Simulation summary

According to r²SCAN, Ti11Ir4Zn9 [Cmmm] has an intraband plasma frequency of 1.88 eV, a r.m.s. Fermi speed of 2.21 ×10⁵ m/s, a resistivity–mean free path product (ρλ) of 33.7 ×10⁻¹⁶ Ω m², a plasma frequency along the direction where it is lowest of 1.26 eV, a plasma frequency along the direction where it is highest of 2.36 eV and a ρ × λ (best axis) of 23.0 ×10⁻¹⁶ Ω m².
According to r²SCAN, Y2Ni3Si5 [Ibam] has an intraband plasma frequency of 3.34 eV, a r.m.s. Fermi speed of 5.15 ×10⁵ m/s, a resistivity–mean free path product (ρλ) of 24.2 ×10⁻¹⁶ Ω m², a plasma frequency along the direction where it is lowest of 2.67 eV, a plasma frequency along the direction where it is highest of 3.74 eV and a ρ × λ (best axis) of 19.5 ×10⁻¹⁶ Ω m².
According to r²SCAN, Mn4Co3Ni [P4/mmm] has an intraband plasma frequency of 4.01 eV, a r.m.s. Fermi speed of 3.40 ×10⁵ m/s, a resistivity–mean free path product (ρλ) of 12.5 ×10⁻¹⁶ Ω m², a plasma frequency along the direction where it is lowest of 3.95 eV, a plasma frequency along the direction where it is highest of 4.05 eV and a ρ × λ (best axis) of 11.6 ×10⁻¹⁶ Ω m².
At the r²SCAN level, LaHfN2 [R-3m] shows an intraband plasma frequency of 5.29 eV, a r.m.s. Fermi speed of 7.57 ×10⁵ m/s, a resistivity–mean free path product (ρλ) of 13.8 ×10⁻¹⁶ Ω m², a plasma frequency along the direction where it is lowest of 4.56 eV, a plasma frequency along the direction where it is highest of 5.62 eV and a ρ × λ (best axis) of 12.4 ×10⁻¹⁶ Ω m².
According to r²SCAN, ThRu [Cmcm] has an intraband plasma frequency of 4.22 eV, a r.m.s. Fermi speed of 5.12 ×10⁵ m/s, a resistivity–mean free path product (ρλ) of 15.3 ×10⁻¹⁶ Ω m², a plasma frequency along the direction where it is lowest of 2.61 eV, a plasma frequency along the direction where it is highest of 4.89 eV and a ρ × λ (best axis) of 11.1 ×10⁻¹⁶ Ω m².
According to r²SCAN, Ti3RuPd4 [P4/mmm] has an intraband plasma frequency of 3.66 eV, a r.m.s. Fermi speed of 4.09 ×10⁵ m/s, a resistivity–mean free path product (ρλ) of 16.4 ×10⁻¹⁶ Ω m², a plasma frequency along the direction where it is lowest of 2.54 eV, a plasma frequency along the direction where it is highest of 4.11 eV and a ρ × λ (best axis) of 13.7 ×10⁻¹⁶ Ω m².
According to r²SCAN+rVV10, La4GaSe3 [Pm-3m] has an intraband plasma frequency of 2.88 eV, a r.m.s. Fermi speed of 5.92 ×10⁵ m/s and a resistivity–mean free path product (ρλ) of 36.3 ×10⁻¹⁶ Ω m².
According to r²SCAN+rVV10, Y3ScC2 [C2/m] has an intraband plasma frequency of 2.03 eV, a r.m.s. Fermi speed of 2.90 ×10⁵ m/s, a resistivity–mean free path product (ρλ) of 36.1 ×10⁻¹⁶ Ω m², a plasma frequency along the direction where it is lowest of 1.27 eV, a plasma frequency along the direction where it is highest of 2.50 eV and a ρ × λ (best axis) of 24.2 ×10⁻¹⁶ Ω m².
At the r²SCAN level, Ba2SrCaPt [P4/mmm] shows an intraband plasma frequency of 2.76 eV, a r.m.s. Fermi speed of 4.64 ×10⁵ m/s, a resistivity–mean free path product (ρλ) of 30.9 ×10⁻¹⁶ Ω m², a plasma frequency along the direction where it is lowest of 2.75 eV, a plasma frequency along the direction where it is highest of 2.78 eV and a ρ × λ (best axis) of 30.6 ×10⁻¹⁶ Ω m².
According to r²SCAN, Ca6In5 [Immm] has an intraband plasma frequency of 3.18 eV, a r.m.s. Fermi speed of 4.82 ×10⁵ m/s, a resistivity–mean free path product (ρλ) of 26.0 ×10⁻¹⁶ Ω m², a plasma frequency along the direction where it is lowest of 2.87 eV, a plasma frequency along the direction where it is highest of 3.33 eV and a ρ × λ (best axis) of 22.3 ×10⁻¹⁶ Ω m².
At the r²SCAN level, LaCu6In6 [Immm] shows an intraband plasma frequency of 5.02 eV, a r.m.s. Fermi speed of 8.54 ×10⁵ m/s, a resistivity–mean free path product (ρλ) of 17.4 ×10⁻¹⁶ Ω m², a plasma frequency along the direction where it is lowest of 4.53 eV, a plasma frequency along the direction where it is highest of 5.77 eV and a ρ × λ (best axis) of 13.1 ×10⁻¹⁶ Ω m².
According to r²SCAN, ZrNiPt2 [P4/mmm] has an intraband plasma frequency of 2.50 eV, a r.m.s. Fermi speed of 4.59 ×10⁵ m/s, a resistivity–mean free path product (ρλ) of 51.9 ×10⁻¹⁶ Ω m², a plasma frequency along the direction where it is lowest of 2.46 eV, a plasma frequency along the direction where it is highest of 2.58 eV and a ρ × λ (best axis) of 45.8 ×10⁻¹⁶ Ω m².